Simulation summary

At the r2SCAN+rVV10 level, In$_3$Te (space group Pmmn, #59) shows a reflectance (450 nm) of 72 %, a reflectance (550 nm) of 70 %, a reflectance (633 nm) of 69 % and a reflectance (650 nm) of 69 %. According to DFT (r2SCAN), Ca$_4$YS$_5$ (space group I4/mmm, #139) has a reflectance (450 nm) of 12 %, a reflectance (550 nm) of 8 %, a reflectance (633 nm) of 5 % and a reflectance (650 nm) of 4 %. According to DFT (r2SCAN), Ti$_2$Si$_2$AsSe (space group P4mm, #99) has a reflectance (450 nm) of 52 %, a reflectance (550 nm) of 51 %, a reflectance (633 nm) of 49 % and a reflectance (650 nm) of 49 %. At the DFT (r2SCAN) level, Ca$_3$Mg$_2$Zn (space group P4/mmm, #123) shows a reflectance (450 nm) of 59 %, a reflectance (550 nm) of 61 %, a reflectance (633 nm) of 61 % and a reflectance (650 nm) of 62 %. At the DFT (r2SCAN) level, LaCr$_2$C$_2$ (space group Fddd, #70) shows a reflectance (450 nm) of 41 %, a reflectance (550 nm) of 46 %, a reflectance (633 nm) of 49 % and a reflectance (650 nm) of 49 %. At the DFT (r2SCAN) level, Au$_8$InSi$_2$ (space group C2/m, #12) shows a reflectance (450 nm) of 63 %, a reflectance (550 nm) of 68 %, a reflectance (633 nm) of 68 % and a reflectance (650 nm) of 69 %. At the r2SCAN+rVV10 level, Ba3SiBr2 (space group Immm) shows a reflectance (450 nm) of 24 %, a reflectance (550 nm) of 25 %, a reflectance (633 nm) of 23 % and a reflectance (650 nm) of 23 %. According to DFT (r2SCAN), TiIr$_2$ (space group C2/m, #12) has a reflectance (450 nm) of 62 %, a reflectance (550 nm) of 60 %, a reflectance (633 nm) of 58 % and a reflectance (650 nm) of 57 %. At the DFT (r2SCAN) level, NbNiIn (space group I4mm, #107) shows a reflectance (450 nm) of 50 %, a reflectance (550 nm) of 56 %, a reflectance (633 nm) of 50 % and a reflectance (650 nm) of 49 %. According to DFT (r2SCAN), Hf$_2$MoRu (space group P4/mmm, #123) has a reflectance (450 nm) of 44 %, a reflectance (550 nm) of 53 %, a reflectance (633 nm) of 59 % and a reflectance (650 nm) of 58 %. At the DFT (r2SCAN) level, Sr$_2$Zn$_5$Ga$_3$ (space group P$\bar{4}$m2, #115) shows a reflectance (450 nm) of 58 %, a reflectance (550 nm) of 58 %, a reflectance (633 nm) of 66 % and a reflectance (650 nm) of 65 %. According to DFT (r2SCAN), Sc4C (space group P-3m1) has a reflectance (450 nm) of 42 %, a reflectance (550 nm) of 46 %, a reflectance (633 nm) of 43 % and a reflectance (650 nm) of 43 %. According to DFT (r2SCAN), Nb$_3$FeB$_7$ (space group Cmcm, #63) has a reflectance (450 nm) of 53 %, a reflectance (550 nm) of 59 %, a reflectance (633 nm) of 63 % and a reflectance (650 nm) of 64 %. According to DFT (r2SCAN), YPd$_9$Sn$_2$ (space group P4/mmm, #123) has a reflectance (450 nm) of 57 %, a reflectance (550 nm) of 60 %, a reflectance (633 nm) of 61 % and a reflectance (650 nm) of 62 %. At the DFT (r2SCAN) level, CaMgIn4 (space group Immm) shows a reflectance (450 nm) of 73 %, a reflectance (550 nm) of 70 %, a reflectance (633 nm) of 68 % and a reflectance (650 nm) of 68 %. According to DFT (r2SCAN), NiSbP (space group P2$_1$/c, #14) has a reflectance (450 nm) of 59 %, a reflectance (550 nm) of 60 %, a reflectance (633 nm) of 59 % and a reflectance (650 nm) of 58 %.